Computed values

Task: estimate the DFT-r2SCAN result for LuSiO (R3̄m).
Answer: density 7.437 g/cm³, mean distance to the nearest neighbour 2.266 Å, lattice constant a 3.725 Å, lattice constant c 24.42 Å and mean distance from the Lu site to its 4 nearest neighbours 2.229 Å